Relaxed structures from a DFT study of interstitial O near the interface of HfO2/SiO2 on Si(001)

They can include metastable forms and reference structures, such as a clean host or a free molecule. Learned potentials proposed many of the starting structures, and made any amorphous part.

A periodic cell (H4Hf33O131Si122), relaxed in r2SCAN:
290
Lattice="10.8885 0 0 0 10.8885 0 1.0762 -0.3654 37.9438" pbc="T T T"
O 2.868 2.708 0.126
O 8.332 8.09 0.185
Si 4.042 3.839 0.274
Si 9.469 9.252 0.253
Si 1.601 1.716 0.4
Si 2.012 7.029 0.36
Si 4.116 9.363 0.392
Si 7.519 1.779 0.549
Si 7.208 6.953 0.483
Si 9.193 3.556 0.584
Si 0.253 8.128 1.522
Si 2.837 0.027 1.584
Si 5.685 2.76 1.633
Si 8.491 0 1.696
Si 3.036 5.442 1.703
Si 5.642 8.175 1.725
Si 0.111 2.742 1.836
Si 8.318 5.36 1.773
Si 4.284 1.349 2.947
Si 1.573 4.131 3.049
Si 9.798 6.766 2.97
Si 1.545 9.505 2.974
Si 7.046 9.548 3.025
Si 6.941 4.077 3.138
Si 4.355 6.778 3.108
Si 9.796 1.268 3.173
Si 2.941 2.707 4.347
Si 8.417 8.135 4.338
Si 5.639 -0.002 4.357
Si 8.361 2.676 4.418
Si 0.225 5.46 4.413
Si 2.924 8.16 4.363
Si 5.657 5.438 4.51
Si 0.27 10.806 4.468
Si 9.749 4.058 5.748
Si 4.3 9.51 5.737
Si 1.623 1.339 5.76
Si 6.993 1.328 5.755
Si 4.265 4.045 5.773
Si 1.581 6.81 5.754
Si 7.075 6.804 5.776
Si 9.748 9.46 5.765
Si 2.966 -0.017 7.131
Si 8.373 -0.045 7.081
Si 0.23 2.692 7.102
Si 5.649 2.692 7.109
Si 2.921 5.431 7.104
Si 8.408 5.414 7.133
Si 0.216 8.119 7.133
Si 5.678 8.155 7.107
Si 9.734 1.314 8.435
Si 4.329 1.341 8.498
Si 7.017 4.042 8.462
Si 1.577 4.073 8.467
Si 4.312 6.766 8.453
Si 9.759 6.766 8.51
Si 1.586 9.485 8.461
Si 7.042 9.507 8.478
Si 11.074 -0.067 9.789
Si 5.706 -0.016 9.842
Si 2.969 2.741 9.815
Si 8.364 2.656 9.807
Si 5.662 5.399 9.822
Si 2.968 8.135 9.813
Si 11.111 5.398 9.859
Si 8.38 8.132 9.85
Si 1.578 1.322 11.043
Si 9.701 4.017 11.156
Si 4.341 4.062 11.244
Si 1.612 6.776 11.179
Si 6.998 6.763 11.187
Si 4.362 9.487 11.162
Si 9.728 9.493 11.228
Si 7.046 1.32 11.253
Si 2.977 0.027 12.379
Si 11.078 2.591 12.403
Si 8.339 5.38 12.52
Si 11.14 8.132 12.533
Si 5.698 2.683 12.634
Si 2.989 5.472 12.573
Si 5.682 8.13 12.591
Si 8.353 -0.08 12.653
Si 1.57 3.97 13.659
Si 1.678 9.56 13.742
Si 9.761 6.728 13.823
Si 4.304 1.252 13.896
Si 9.796 1.273 13.91
Si 7.022 4.072 14.024
Si 4.259 6.882 14.03
Si 7.017 9.436 14.087
Si 2.666 2.466 15.042
Si 10.979 5.122 14.993
Si 0.575 0.151 15.157
Si 8.751 2.922 15.174
Si 3.296 8.743 15.221
Si 5.128 10.35 15.212
Si 5.859 5.74 15.297
Si 8.275 7.778 15.306
O 1.59 1.359 15.588
O 9.896 4.026 15.619
O 7.093 6.731 15.711
H 0.946 5.772 16.011
O 3.138 3.261 16.381
O 8.218 2.175 16.53
H 5.421 -0.097 16.606
O 11.222 10.239 16.573
O 5.117 5.455 16.724
O 9.069 8.028 16.731
O 2.523 8.664 16.704
Si 1.299 9.353 17.547
O 10.253 5.78 17.743
Si 2.706 3.301 17.942
O 6.641 3.731 17.85
Si 9.903 7.343 17.935
Si 7.929 2.768 18.011
O 1.194 3.899 18.102
Si 5.384 4.708 18.127
O 11.236 8.207 18.198
O 2.758 1.813 18.548
O 9.342 3.426 18.499
O 3.943 4.124 18.621
Si 10.624 4.442 18.606
O 1.921 10.231 18.753
O 7.395 1.631 19.005
O 5.919 5.663 19.323
O 8.975 7.078 19.296
Si 2.07 0.755 19.545
O 0.585 1.344 19.892
O 8.369 8.261 19.918
O 6.606 10.238 20.073
O 10.756 4.822 20.165
Si 7.497 0.697 20.308
O 9.099 0.412 20.466
Si 6.398 5.289 20.829
O 2.918 0.6 20.905
Si 10.391 1.158 21.06
O 7.837 4.607 21.064
Hf 5.995 8.889 21.347
O 5.287 4.268 21.466
Si 9.019 8.211 21.457
O 6.414 6.756 21.561
O 10.304 9.052 21.639
O 7.048 1.358 21.702
O 3.219 5.835 21.676
Hf 9.73 4.61 21.782
O 10.052 2.554 21.899
O 4.156 8.295 21.93
O 9.211 6.719 22.114
O 1.539 7.812 22.134
O 2.857 3.205 22.156
Si 3.874 4.445 22.195
O 11.021 0.378 22.338
Si 2.987 7.264 22.387
O 7.748 8.782 22.368
O 5.323 10.378 22.609
Hf 3.155 1.094 22.805
O 11.275 4.924 23.142
Hf 0.68 9.32 23.153
O 2.562 10.029 23.325
Hf 7.524 6.694 23.439
Hf 6.556 0.905 23.57
O 4.887 2.033 23.626
O 1.586 1.887 23.738
O 6.436 5.043 23.85
O 3.809 4.671 23.854
Hf 10.42 1.62 23.959
O 8.4 2.038 24.031
O 8.837 4.937 23.975
O 3.295 7.272 24.064
O 5.822 7.648 24.13
Hf 1.824 3.9 24.169
Hf 4.414 9.254 24.159
O 10.624 -0.211 24.739
O 11.439 7.891 24.664
Hf 10.402 6.09 24.768
O 8.723 7.511 24.847
O 6.199 10.187 24.917
Hf 7.49 3.657 25.029
Hf 4.995 5.953 25.02
O 3.703 0.389 25.087
O 10.982 3.153 25.256
O 1.359 5.539 25.482
O 6.565 1.715 25.57
Hf 4.519 2.249 25.75
O 2.698 3.079 25.897
O 5.565 4.055 25.963
Hf 2.126 7.377 26.023
O 3.686 8.826 26.059
O 6.695 6.298 26.339
O 3.724 6.077 26.532
O 8.592 9.822 26.55
O 9.783 6.038 26.648
Hf 6.802 -0.207 26.777
Hf 8.277 7.631 26.831
Hf 10.505 10.488 26.794
O 1.443 0.837 26.859
O 7.98 3.795 26.925
O 1.246 9.172 26.884
Hf 2.999 10.526 26.932
O 9.913 1.518 27.031
Hf 0.92 2.776 27.155
O 4.675 0.931 27.377
O 6.486 8.847 27.573
Hf 6.491 4.948 27.912
O 1.92 6.956 28.088
O 9.936 7.98 28.07
O 7.255 1.169 28.21
O 10.375 3.953 28.222
O 2.225 3.833 28.326
Hf 8.862 2.535 28.393
O 4.884 3.7 28.476
Hf 3.35 5.521 28.511
O 7.998 6.202 28.577
Hf 9.933 5.888 28.783
O 5.2 6.423 28.858
O 2.742 9.765 28.886
O 10.598 10.383 28.877
Hf 11.691 8.553 28.991
Hf 5.582 1.915 29.216
O 0.907 1.907 29.358
O 7.282 3.503 29.419
Hf 5.747 8.358 29.403
O 5.393 10.508 29.667
O 3.713 1.536 29.91
O 11.06 6.964 30.134
Hf 2.342 3.001 30.204
O 9.26 1.916 30.288
O 2.883 5.146 30.393
O 7.361 8.221 30.381
Hf 3.593 10.393 30.534
Hf 10.882 0.526 30.593
O 9.519 4.695 30.756
O 4.383 8.496 30.899
O 0.885 9.393 30.897
O 5.836 2.524 31.248
Hf 7.911 3.269 31.409
O 1.926 0.881 31.611
O 1.039 3.713 31.661
Si 7.691 8.426 31.949
Si 10.56 4.526 31.971
O 3.487 3.406 32.075
O 7.052 4.954 32.078
Hf 11.144 7.89 32.146
O 9.152 7.866 32.214
O 9.863 0.121 32.282
O 2.374 7.236 32.269
O 7.441 9.977 32.308
Si 4.812 2.619 32.517
Hf 2.494 5.207 32.466
O 7.787 1.73 32.641
O 11.216 5.836 32.638
O 3.188 9.857 32.707
O 6.481 7.615 32.77
Si 8.389 0.268 32.922
O 4.238 1.135 32.885
O 4.705 5.966 32.949
Si 2.724 0.494 32.997
Hf 4.034 7.974 32.968
O 9.742 3.606 33.069
Si 6.354 5.96 33.097
O 5.426 3.329 33.851
O 11.181 8.736 33.939
O 1.901 0.79 34.317
O 2.42 5.205 34.426
O 8.245 0.072 34.543
O 7.167 5.849 34.508
Si 9.964 3.446 34.73
O 3.395 7.627 34.825
O 11.491 2.894 35.069
O 9.24 7.473 35.243
O 3.47 2.548 35.328
O 8.772 2.516 35.262
O 9.621 4.921 35.283
Si 1.938 1.967 35.442
Si 5.098 2.803 35.375
Si 2.423 6.458 35.444
Si 10.738 8.144 35.364
O 6.181 1.573 35.521
Si 8.468 6.066 35.47
Si 7.794 1.245 35.556
O 11.805 6.985 35.734
O 5.431 3.808 36.617
O 10.794 9.227 36.604
O 1.851 1.268 36.902
O 2.852 5.874 36.901
O 7.847 5.99 36.969
O 8.144 0.77 37.051
H 5.845 9.564 37.125
H 10.757 3.617 37.201
O 4.113 7.859 37.865

A periodic cell (H4Hf33O131Si122), relaxed in r2SCAN:
290
Lattice="10.8885 0 0 0 10.8885 0 1.0762 -0.3654 37.9438" pbc="T T T"
O 2.871 2.74 0.123
O 8.337 8.119 0.175
Si 9.476 9.28 0.238
Si 4.049 3.868 0.264
Si 1.61 1.743 0.404
Si 2.022 7.058 0.359
Si 4.124 9.393 0.374
Si 7.531 1.808 0.546
Si 7.217 6.98 0.476
Si 9.205 3.587 0.571
Si 0.265 8.165 1.511
Si 2.854 0.059 1.575
Si 5.698 2.799 1.623
Si 8.511 0.034 1.688
Si 3.055 5.478 1.697
Si 5.654 8.213 1.71
Si 0.122 2.782 1.831
Si 8.335 5.393 1.762
Si 4.298 1.388 2.934
Si 1.587 4.173 3.039
Si 9.812 6.804 2.955
Si 1.558 9.544 2.963
Si 7.059 9.587 3.009
Si 6.955 4.116 3.126
Si 4.372 6.819 3.098
Si 9.811 1.307 3.165
Si 5.658 0.043 4.341
Si 2.958 2.751 4.332
Si 2.941 8.205 4.349
Si 8.433 8.177 4.32
Si 8.377 2.72 4.406
Si 0.241 5.507 4.401
Si 0.29 -0.038 4.457
Si 5.678 5.483 4.498
Si 1.642 1.387 5.746
Si 7.008 1.374 5.741
Si 9.765 4.107 5.732
Si 1.597 6.86 5.739
Si 9.765 9.504 5.745
Si 4.318 9.56 5.72
Si 4.281 4.093 5.756
Si 7.095 6.853 5.761
Si 2.989 0.037 7.115
Si 8.393 0.002 7.059
Si 0.25 2.745 7.083
Si 5.665 2.743 7.092
Si 2.939 5.484 7.083
Si 8.429 5.468 7.117
Si 0.237 8.175 7.117
Si 5.7 8.209 7.087
Si 9.754 1.363 8.408
Si 1.599 4.128 8.446
Si 7.033 4.097 8.44
Si 4.329 6.825 8.427
Si 1.607 9.546 8.443
Si 4.347 1.397 8.486
Si 9.784 6.82 8.493
Si 7.062 9.563 8.46
Si 5.73 0.044 9.827
Si 11.102 0.002 9.771
Si 8.384 2.706 9.77
Si 2.988 2.802 9.801
Si 5.672 5.457 9.793
Si 11.14 5.454 9.84
Si 2.994 8.199 9.789
Si 8.407 8.193 9.827
Si 1.595 1.396 11.04
Si 9.725 4.058 11.114
Si 7.014 6.82 11.144
Si 4.379 9.555 11.145
Si 7.068 1.391 11.231
Si 4.355 4.129 11.229
Si 1.649 6.837 11.153
Si 9.757 9.561 11.199
Si 3.003 0.106 12.37
Si 11.096 2.669 12.407
Si 8.349 5.413 12.45
Si 11.174 8.194 12.491
Si 8.391 0.001 12.617
Si 5.718 2.758 12.614
Si 3.015 5.544 12.571
Si 5.71 8.188 12.552
Si 1.571 4.07 13.671
Si 9.77 6.761 13.714
Si 1.708 9.618 13.714
Si 9.815 1.344 13.915
Si 4.323 1.351 13.893
Si 7.05 4.145 13.997
Si 4.319 6.941 14.02
Si 7.048 9.513 14.016
Si 2.668 2.566 15.044
Si 10.943 5.207 14.996
Si 0.609 0.21 15.133
Si 8.747 2.99 15.18
Si 8.323 7.85 15.171
Si 3.372 8.827 15.16
Si 5.184 10.436 15.161
Si 5.932 5.819 15.306
O 1.615 1.427 15.555
O 9.868 4.114 15.643
O 7.161 6.828 15.708
H 0.804 5.899 16.072
O 3.048 3.388 16.397
O 8.178 2.248 16.523
O 9.299 8.15 16.454
H 5.482 -0.048 16.566
O 11.3 10.309 16.558
O 5.222 5.487 16.738
O 2.655 8.775 16.661
Si 1.41 9.421 17.496
Si 9.927 7.584 17.834
O 6.482 3.591 17.95
Si 7.866 2.755 18.032
Si 2.592 3.456 17.951
O 10.024 5.978 17.95
O 1.071 4.065 18.096
O 11.397 8.207 18.077
Si 5.343 4.72 18.15
O 9.228 3.532 18.506
O 2.675 1.975 18.577
O 3.834 4.295 18.609
Si 10.492 4.575 18.65
O 2.007 10.312 18.705
O 8.822 8.25 18.892
O 7.466 1.524 18.984
O 5.944 5.629 19.354
Si 2.084 0.82 19.53
O 0.577 1.321 19.905
O 8.641 7.378 20.04
O 6.702 10.074 20.06
O 10.678 4.832 20.229
Si 7.537 0.577 20.286
O 9.133 0.314 20.475
O 2.948 0.631 20.877
Si 6.381 5.227 20.867
Si 10.402 1.08 21.073
O 7.822 4.566 21.141
Hf 6.009 8.803 21.379
O 5.264 4.19 21.469
Si 9.103 8.006 21.498
O 6.38 6.674 21.626
O 10.303 8.977 21.593
O 7.052 1.241 21.671
O 3.215 5.772 21.692
O 10.043 2.462 21.925
Hf 9.709 4.503 21.854
O 4.151 8.231 21.939
O 1.535 7.743 22.134
O 2.828 3.155 22.179
Si 3.86 4.381 22.215
O 11.046 0.303 22.345
O 9.318 6.612 22.343
O 7.794 8.624 22.326
Si 2.985 7.202 22.397
O 5.357 10.289 22.608
Hf 3.132 1.05 22.798
Hf 0.676 9.256 23.133
O 11.26 4.828 23.18
O 2.559 9.974 23.3
Hf 7.504 6.616 23.492
Hf 6.556 0.847 23.558
O 4.876 1.959 23.613
O 1.577 1.824 23.757
O 3.799 4.603 23.876
O 6.411 4.966 23.882
Hf 10.415 1.55 23.981
O 8.387 1.966 24.036
O 8.816 4.841 24.05
O 3.284 7.212 24.074
Hf 1.812 3.836 24.205
O 5.809 7.592 24.157
Hf 4.401 9.198 24.166
O 11.429 7.845 24.66
O 10.61 10.608 24.748
Hf 10.38 6.051 24.76
O 8.691 7.465 24.888
O 6.19 10.14 24.917
Hf 4.975 5.893 25.047
O 3.688 0.323 25.09
Hf 7.467 3.584 25.062
O 10.976 3.067 25.285
O 1.333 5.488 25.491
O 6.547 1.656 25.573
Hf 4.503 2.185 25.746
O 2.687 3.016 25.927
O 5.539 3.99 25.999
Hf 2.103 7.321 26.032
O 3.667 8.768 26.062
O 6.673 6.242 26.359
O 3.699 6.021 26.548
O 8.571 9.773 26.567
O 9.782 6.001 26.657
Hf 6.786 -0.251 26.782
Hf 10.487 10.426 26.808
O 1.424 0.775 26.871
Hf 8.258 7.583 26.859
O 1.232 9.115 26.893
Hf 2.984 10.47 26.936
O 7.96 3.743 26.952
O 9.893 1.455 27.051
Hf 0.908 2.714 27.185
O 4.653 0.889 27.383
O 6.456 8.806 27.581
Hf 6.476 4.9 27.941
O 1.901 6.906 28.099
O 9.924 7.943 28.082
O 7.232 1.123 28.219
O 10.359 3.9 28.232
O 2.208 3.794 28.345
Hf 8.847 2.482 28.407
O 4.865 3.671 28.525
Hf 3.339 5.478 28.532
O 7.992 6.153 28.594
Hf 9.93 5.84 28.784
O 5.188 6.389 28.873
O 2.735 9.713 28.889
O 10.59 10.338 28.893
Hf 11.684 8.508 29.001
Hf 5.565 1.87 29.233
O 0.901 1.861 29.37
O 7.271 3.455 29.436
Hf 5.728 8.327 29.415
O 5.372 10.474 29.685
O 3.695 1.494 29.924
O 11.048 6.923 30.143
Hf 2.332 2.965 30.22
O 9.252 1.872 30.302
O 2.861 5.114 30.412
O 7.351 8.202 30.383
Hf 3.565 10.353 30.544
Hf 10.872 0.484 30.607
O 9.513 4.654 30.76
O 4.363 8.46 30.909
O 0.894 9.355 30.905
O 5.828 2.48 31.26
Hf 7.903 3.233 31.421
O 1.916 0.845 31.628
O 1.029 3.671 31.679
Si 10.552 4.491 31.976
Si 7.684 8.396 31.952
O 3.481 3.374 32.085
O 7.041 4.92 32.082
Hf 11.138 7.852 32.149
O 9.144 7.832 32.215
O 9.855 0.081 32.297
O 2.366 7.2 32.282
O 7.434 9.943 32.328
Si 4.805 2.585 32.528
Hf 2.485 5.173 32.485
O 11.208 5.799 32.646
O 7.781 1.696 32.654
O 3.181 9.826 32.72
O 6.471 7.582 32.766
Si 8.382 0.234 32.939
O 4.23 1.106 32.907
Si 2.717 0.463 33.014
O 4.697 5.933 32.964
Hf 4.028 7.942 32.974
O 9.727 3.58 33.076
Si 6.347 5.929 33.102
O 5.426 3.305 33.851
O 11.182 8.715 33.932
O 1.897 0.768 34.334
O 2.408 5.189 34.445
O 7.167 5.829 34.51
O 8.236 0.052 34.562
Si 9.957 3.431 34.736
O 3.388 7.613 34.832
O 11.485 2.879 35.068
O 9.239 7.465 35.237
O 3.466 2.541 35.328
O 8.763 2.504 35.269
O 9.617 4.909 35.284
Si 1.935 1.958 35.446
Si 5.094 2.794 35.378
Si 10.736 8.138 35.361
O 6.174 1.563 35.536
Si 8.468 6.059 35.469
Si 2.415 6.449 35.454
Si 7.787 1.233 35.566
O 11.797 6.979 35.746
O 5.433 3.819 36.602
O 10.796 9.239 36.586
O 1.852 1.275 36.913
O 2.854 5.883 36.914
O 7.851 6 36.97
O 8.143 0.771 37.063
H 5.847 9.593 37.103
H 10.775 3.648 37.191
O 4.12 7.887 37.85

A periodic cell (H4Hf33O131Si122, charge -1, net moment 1 μB), relaxed in r2SCAN:
290
Lattice="10.8885 0 0 0 10.8885 0 1.0762 -0.3654 37.9438" pbc="T T T"
O 2.86 2.741 0.158
O 8.322 8.127 0.195
Si 9.476 9.273 0.229
Si 4.047 3.86 0.269
Si 2.018 7.056 0.344
Si 1.599 1.74 0.414
Si 4.115 9.402 0.415
Si 7.524 1.804 0.545
Si 7.209 6.978 0.475
Si 9.196 3.591 0.595
Si 0.257 8.157 1.523
Si 2.838 0.065 1.617
Si 5.69 2.791 1.642
Si 8.504 0.031 1.697
Si 3.043 5.477 1.703
Si 5.647 8.206 1.737
Si 8.319 5.398 1.789
Si 0.112 2.779 1.853
Si 4.286 1.395 2.976
Si 9.797 6.812 2.989
Si 1.536 9.542 2.995
Si 7.05 9.59 3.038
Si 1.575 4.178 3.066
Si 4.35 6.819 3.123
Si 9.79 1.31 3.192
Si 6.938 4.117 3.154
Si 5.646 0.045 4.386
Si 8.359 2.724 4.446
Si 2.943 2.76 4.38
Si 0.228 5.512 4.441
Si 2.923 8.207 4.389
Si 8.419 8.186 4.369
Si 0.268 -0.033 4.494
Si 5.657 5.485 4.534
Si 1.617 1.394 5.795
Si 6.99 1.383 5.796
Si 4.265 4.104 5.813
Si 9.745 4.115 5.782
Si 1.578 6.868 5.794
Si 7.07 6.857 5.808
Si 9.746 9.521 5.804
Si 4.297 9.564 5.769
Si 8.374 0.019 7.132
Si 0.227 2.755 7.146
Si 5.676 8.214 7.149
Si 2.964 0.043 7.173
Si 5.647 2.753 7.16
Si 2.924 5.498 7.151
Si 8.406 5.476 7.178
Si 0.218 8.189 7.181
Si 9.728 1.389 8.495
Si 1.574 4.145 8.512
Si 7.013 4.11 8.521
Si 4.308 6.838 8.514
Si 1.584 9.56 8.525
Si 7.036 9.57 8.526
Si 4.318 1.406 8.551
Si 9.756 6.84 8.558
Si 11.072 0.019 9.863
Si 5.703 0.05 9.898
Si 8.365 2.736 9.883
Si 2.957 2.814 9.875
Si 5.659 5.473 9.893
Si 11.118 5.483 9.911
Si 2.969 8.214 9.89
Si 8.377 8.205 9.913
Si 1.56 1.422 11.132
Si 9.709 4.12 11.219
Si 4.365 9.569 11.245
Si 7.032 1.391 11.316
Si 4.323 4.138 11.312
Si 6.997 6.838 11.263
Si 1.608 6.857 11.258
Si 9.719 9.578 11.297
Si 2.981 0.136 12.46
Si 11.06 2.714 12.515
Si 8.354 5.464 12.616
Si 11.129 8.222 12.613
Si 8.345 0.014 12.739
Si 5.687 2.758 12.706
Si 2.98 5.546 12.664
Si 5.695 8.204 12.683
Si 1.555 4.081 13.8
Si 1.657 9.682 13.794
Si 9.756 6.835 13.935
Si 4.283 1.363 14.008
Si 9.729 1.429 13.997
Si 7.055 4.106 14.075
Si 4.284 6.933 14.116
Si 7.022 9.52 14.187
Si 10.951 5.236 15.141
Si 0.529 0.298 15.24
Si 2.66 2.591 15.205
Si 3.282 8.818 15.27
Si 5.117 10.436 15.289
Si 5.915 5.758 15.429
Si 8.291 7.883 15.458
O 1.582 1.46 15.706
Si 8.698 2.995 15.686
O 9.879 4.152 15.751
O 7.111 6.807 15.771
H 0.858 5.935 16.176
O 3.135 3.412 16.523
O 11.189 10.262 16.563
H 5.406 -0.029 16.688
O 2.49 8.687 16.721
O 9.168 1.748 16.78
O 7.553 3.428 16.886
O 5.226 5.449 16.85
O 9.013 8.138 16.909
Si 1.31 9.457 17.566
Si 8.334 2.494 18.005
O 1.06 4.085 18.042
O 10.061 5.957 18.033
Si 2.621 3.64 18.055
Si 9.842 7.555 18.191
O 11.259 8.349 18.297
Si 5 5.553 18.45
O 2.052 10.484 18.569
O 3.557 4.809 18.693
O 2.771 2.206 18.788
O 9.412 3.43 18.791
Si 10.576 4.578 18.757
O 7.42 1.56 18.953
O 5.126 7.084 19.02
O 6.16 4.696 19.21
Si 2.094 0.928 19.524
O 8.961 7.787 19.55
O 11.427 1.308 19.819
O 6.631 9.97 19.858
Si 7.481 0.445 20.183
O 9.113 0.239 20.332
O 10.852 4.894 20.301
Hf 5.882 8.181 20.525
Si 6.439 4.706 20.809
O 2.874 0.62 20.881
Si 10.374 1.001 20.989
O 7.864 4.131 21.223
Si 9.056 7.92 21.17
O 6.386 6.269 21.318
O 5.216 3.89 21.505
O 7.044 1.065 21.598
O 3.374 5.763 21.618
O 10.168 8.86 21.719
Hf 9.759 4.413 21.835
O 4.338 8.231 21.816
O 7.579 8.339 21.78
O 10.074 2.373 21.871
O 9.211 6.475 21.947
O 1.669 7.806 21.951
O 2.755 3.163 22.212
Si 3.856 4.329 22.227
O 11.023 0.215 22.254
Si 3.095 7.216 22.271
O 4.942 10.668 22.673
Hf 3.21 0.987 22.795
Hf 0.69 9.197 23.067
O 11.295 4.811 23.156
Hf 7.509 6.597 23.231
O 2.545 9.943 23.346
Hf 6.451 0.877 23.477
O 4.884 2.145 23.687
O 1.563 1.758 23.768
O 6.444 4.969 23.792
Hf 10.431 1.496 23.9
O 3.779 4.631 23.864
O 8.853 4.831 23.914
O 3.342 7.225 23.941
O 8.393 1.984 23.971
O 5.873 7.551 24.016
Hf 4.499 9.202 24
Hf 1.822 3.77 24.175
O 11.457 7.776 24.562
Hf 10.402 5.994 24.714
O 8.69 7.395 24.713
O 10.614 10.563 24.693
O 6.284 10.107 24.754
Hf 7.503 3.574 24.963
Hf 5.032 5.912 24.961
O 3.721 0.403 25.096
O 10.954 3.054 25.247
O 1.35 5.471 25.476
O 6.567 1.631 25.556
Hf 4.532 2.227 25.771
O 2.684 3.013 25.925
O 5.596 4.031 25.936
Hf 2.152 7.316 25.927
O 3.704 8.779 25.918
O 6.674 6.273 26.325
O 3.74 6.034 26.474
O 8.586 9.731 26.485
O 9.736 5.972 26.584
Hf 6.807 -0.245 26.666
Hf 8.271 7.559 26.717
Hf 10.507 10.396 26.739
O 1.432 0.75 26.843
O 1.259 9.089 26.809
Hf 3.018 10.454 26.831
O 7.976 3.722 26.88
O 9.903 1.42 27.017
Hf 0.907 2.692 27.125
O 4.701 0.831 27.374
O 6.437 8.832 27.517
Hf 6.479 4.876 27.854
O 1.925 6.895 28.024
O 9.957 7.916 27.983
O 7.261 1.066 28.175
O 10.355 3.888 28.189
Hf 8.842 2.463 28.337
O 2.194 3.792 28.316
O 4.879 3.591 28.402
Hf 3.337 5.47 28.446
O 7.996 6.137 28.535
Hf 9.923 5.838 28.711
O 5.192 6.361 28.821
O 2.772 9.672 28.812
O 10.609 10.307 28.845
Hf 0.823 8.488 28.923
Hf 5.579 1.801 29.18
O 0.915 1.847 29.349
Hf 5.736 8.316 29.34
O 7.267 3.425 29.383
O 5.377 10.464 29.694
O 3.699 1.473 29.896
O 11.049 6.926 30.087
O 9.256 1.852 30.249
Hf 2.352 2.958 30.173
O 7.351 8.209 30.335
O 2.909 5.11 30.36
Hf 10.88 0.471 30.545
Hf 3.544 10.325 30.486
O 9.516 4.634 30.742
O 0.952 9.343 30.845
O 4.374 8.436 30.863
O 5.839 2.463 31.233
Hf 7.909 3.216 31.352
O 1.923 0.835 31.611
O 1.053 3.684 31.633
Si 10.568 4.487 31.945
Si 7.698 8.4 31.898
O 3.498 3.372 32.056
O 7.07 4.899 32.071
Hf 11.158 7.854 32.085
O 2.382 7.199 32.244
O 9.163 7.845 32.159
O 9.877 0.063 32.257
O 7.45 9.941 32.306
Hf 2.505 5.172 32.424
Si 4.82 2.581 32.501
O 7.82 1.7 32.627
O 11.223 5.806 32.6
O 6.503 7.573 32.729
O 3.209 9.823 32.694
Si 8.409 0.232 32.903
O 4.239 1.117 32.92
O 4.725 5.93 32.932
Hf 4.055 7.939 32.913
Si 2.735 0.458 32.987
O 9.784 3.576 33.075
Si 6.374 5.924 33.071
O 5.431 3.304 33.839
O 11.191 8.697 33.898
O 1.922 0.759 34.323
O 2.433 5.192 34.402
O 8.266 0.057 34.536
O 7.185 5.83 34.494
Si 9.989 3.431 34.722
O 3.42 7.616 34.794
O 11.51 2.873 35.09
O 9.259 7.456 35.236
O 3.486 2.526 35.35
O 8.796 2.504 35.265
O 9.634 4.902 35.29
Si 10.759 8.126 35.33
Si 1.956 1.94 35.44
Si 5.112 2.787 35.361
Si 2.448 6.452 35.408
Si 7.817 1.235 35.542
O 6.203 1.565 35.524
Si 8.482 6.051 35.455
O 11.829 6.979 35.725
O 5.44 3.796 36.611
O 10.805 9.216 36.578
O 1.864 1.259 36.917
O 2.883 5.898 36.886
O 7.862 6 36.965
O 8.159 0.778 37.053
H 10.773 3.66 37.22
H 5.844 9.618 37.156
O 4.111 7.903 37.879
